DFT results

According to MACE-MPA-0 (machine-learned potential), the Vac_Ga^{0} defect (site 2 of 2) in tetragonal sodium silver gallium sulfide NaAgGa2S4 (I-4, No. 82) (32 atoms per supercell, pure elements as reference) has a defect formation enthalpy ΔH_f of 4.55 eV.
At the DFT (PBEsol) level, the Au_Sc^{0} defect (site 2 of 2) in hexagonal scandium gold silicide ScAuSi (P-6m2, No. 187) (24 atoms per supercell, pure elements as reference) shows a defect formation enthalpy ΔH_f of 2.95 eV.
At the DFT-LDA level, the Ge_i^{0} defect in trigonal vanadium germanide V10Ge7 (P-31m, No. 162) (supercell of 34 atoms, under vanadium-rich conditions) (remark: doubtful: it includes the strain energy of another functional's geometry) shows a defect formation enthalpy ΔH_f of 1.02 eV.
At the PET-OMat-S (machine-learned potential) level, a neutral Ga-on-N antisite (next to 1 B) in Ga2BN3 (Imm2) (30-atom cell, from the pure elements) shows a defect formation enthalpy ΔH_f of 6.59 eV.
At the r2SCAN+D3(BJ)-ATM level, a neutral Ag-on-Al antisite in Ag6GaAl (P4/mmm) (32-atom cell, from the pure elements) shows a defect formation enthalpy ΔH_f of 0.00 eV.
At the rVV10 level, a neutral Se vacancy (site 4 of 4) in NbWS2Se2 (P3m1) (48-atom cell, from the pure elements) shows a defect formation enthalpy ΔH_f of 2.03 eV.
According to DFT (PBEsol), the Va_V^{0} defect in hexagonal Zr-V-Pt compound Zr2V3Pt (P63/mmc, No. 194) (36 atoms per supercell, pure elements as reference) has a defect formation enthalpy ΔH_f of 2.74 eV.
At the DFT (PBEsol) level, the Vac_H^{0} defect in rhombohedral AgF2H (R-3m, No. 166) (32 atoms per supercell, pure elements as reference) shows a defect formation enthalpy ΔH_f of 2.19 eV.
According to HSE06 hybrid DFT, the Vac_K^{0} defect (site 1 of 2) in monoclinic potassium sodium indium iodide K2NaInI4 (P2/m, No. 10) (32 atoms per supercell, pure elements as reference) has a defect formation enthalpy ΔH_f of 3.14 eV.
At the MACE-MPA-0 (machine-learned potential) level, the Vac_Mn^{0} defect in tetragonal lanthanum manganese aluminum carbide LaMn2Al2C (P4/mmm, No. 123) (24 atoms per supercell, pure elements as reference) shows a defect formation enthalpy ΔH_f of 2.47 eV.
At the PET-OMat-S (machine-learned potential) level, a neutral Co-on-V antisite in Ta2V3Co (R-3m) (24-atom cell, from the pure elements) shows a defect formation enthalpy ΔH_f of -0.15 eV.
According to r2SCAN meta-GGA, the Sn_i^{0} defect in orthorhombic silver manganese tin selenide AgMnSnSe4 (Imma, No. 74) (28 atoms per supercell, pure elements as reference) (remark: doubtful: it includes the strain energy of another functional's geometry) has a defect formation enthalpy ΔH_f of -0.15 eV.